DFT results

r2SCAN+rVV10 with HSE06 band edges run on MgGeN₂(010) [Pna2₁] with an Al(110) [Fm-3m] overlayer, lattice match 2 (remark: this method failed a lab check: a barrier's change between two metals on one substrate) finished: n-type Schottky barrier = 1.33 eV, p-type Schottky barrier = 2.84 eV
r2SCAN+rVV10 with HSE06 band edges run on SrS(100) [Fm-3m] with a TiSi(210) [Pnma] overlayer (remark: this method failed a lab check: a barrier's change between two metals on one substrate) finished: n-type Schottky barrier = 1.04 eV, p-type Schottky barrier = 2.38 eV
r2SCAN+rVV10 with HSE06 band edges run on CaO(100) [Fm-3m] with a TiRe(100) [Pm-3m] overlayer (remark: this method failed a lab check: a barrier's change between two metals on one substrate) finished: n-type Schottky barrier = 1.51 eV, p-type Schottky barrier = 3.80 eV
r2SCAN+rVV10 with HSE06 band edges run on P-3m1 Sc2C(01-11) on F-43m ZnS(110) (remark: this method failed a lab check: a barrier's change between two metals on one substrate) finished: n-type Schottky barrier = 0.719 eV, p-type Schottky barrier = 2.68 eV